{"compound": "gas-phase dissociative ionization e⁻ + NEt3 → CH3CH2N(CH2CH2)CH2CH3 + H⁺ + 2 e⁻", "system": "parent molecule: triethylamine", "method": "PBE0-D3(BJ)//ωB97X-D3(BJ)", "thermodynamic threshold energy at 0 K [eV]": 17.75}
{"compound": "gas-phase dissociative electron attachment e⁻ + MgEt2 → MgEt + C2H5⁻", "method": "B2GP-PLYP-D3(BJ)//ωB97X-D3(BJ)", "remark": "not checked against measurements", "thermodynamic threshold energy at 0 K [eV]": 2.60}
{"compound": "gas-phase DEA reaction NFCl + e⁻ → NF⁻ + Cl", "method": "PBE0-D3(BJ)//ωB97X-D3(BJ)", "remark": "not checked against measurements", "thermodynamic threshold energy at 0 K [eV]": 1.99}
{"compound": "gas-phase ion-pair formation e⁻ + GeF4(PMe3) → GeF4⁻ + PMe3⁺ + e⁻", "method": "r²SCAN-D4//ωB97X-D3(BJ)", "remark": "not checked against measurements", "thermodynamic threshold energy at 0 K [eV]": 6.94}
{"compound": "gas-phase DEA channel TiCl₃(NSi₂H₆) + e⁻ → TiCl₃ + NSi₂H₆⁻", "method": "ωB97M-V//ωB97X-D3(BJ)", "remark": "not checked against measurements", "thermodynamic threshold energy at 0 K [eV]": 0.58}
{"compound": "gas-phase dissociative ionization e⁻ + Rh(MeCp)(CO) → Rh(MeCp) + CO⁺ + 2 e⁻", "method": "B2GP-PLYP-D3(BJ)//ωB97X-D3(BJ)", "remark": "not checked against measurements; a ground state's spin is unsure", "thermodynamic threshold energy at 0 K [eV]": 16.44}
{"compound": "I⁺ + W + 2e⁻ channel in the electron ionization of gas-phase WI", "method": "r²SCAN-D4//ωB97X-D3(BJ)", "remark": "not checked against measurements; includes a large, rough spin-orbit shift; a ground state's spin is unsure", "thermodynamic threshold energy at 0 K [eV]": 13.29}
{"compound": "electron-impact ion-pair formation from gas-phase TiF₂(OH)₂ yielding TiF₂(OH)⁺ and OH⁻", "method": "r²SCAN-D4//ωB97X-D3(BJ)", "remark": "not checked against measurements", "thermodynamic threshold energy at 0 K [eV]": 11.44}
{"compound": "gas-phase dissociative ionization e⁻ + ReO2Me → ReO2 + CH3⁺ + 2 e⁻", "method": "B2GP-PLYP-D3(BJ)//ωB97X-D3(BJ)", "remark": "not checked against measurements", "thermodynamic threshold energy at 0 K [eV]": 13.30}
{"compound": "gas-phase dissociative electron attachment e⁻ + BF3(PMe3) → BF2(PMe3)⁻ (as loosely held pieces) + F", "method": "PBE0-D3(BJ)//ωB97X-D3(BJ)", "remark": "not checked against measurements", "thermodynamic threshold energy at 0 K [eV]": 6.58}
{"compound": "gas-phase dissociative ionization e⁻ + Al(dmae) → Al + dmae⁺ (rearranged) + 2 e⁻", "system": "dmae: 2-dimethylaminoethoxo", "method": "CCSD(T)//ωB97X-D3(BJ)", "remark": "not checked against measurements", "thermodynamic threshold energy at 0 K [eV]": 10.14}
{"compound": "gas-phase dissociative electron attachment e⁻ + VCl3(OEt) → VCl2(OEt) + Cl⁻", "method": "B2GP-PLYP-D3(BJ)//ωB97X-D3(BJ)", "remark": "not checked against measurements", "thermodynamic threshold energy at 0 K [eV]": -0.11}